Computed values

| crystal | system | functional | remark | initial-state O 1s core-level binding energy shift relative to the O average in the defect-free film [eV] | change in the atom's initial-state O 1s binding energy on introducing the defect [eV] |
|---|---|---|---|---|---|
| non-crystalline InGaZnO₄ | O atom (bonded to 1 In and 2 Ga; 3.00 Å from the defect) at an O vacancy holding one H (charge +1; as H on metal; the missing O was bonded to 2 Ga and 1 Zn; nearest metals Ga at 1.9 Å, Zn at 2.4 Å, Ga at 2.9 Å, Ga at 3.0 Å and In at 3.5 Å) | r2SCAN meta-GGA | not checked against measurements; a learned potential made the glass; without the cell's charged background, about 0.2 eV higher per unit of positive charge; with the core hole its sign may differ | -0.09 | 0.02 |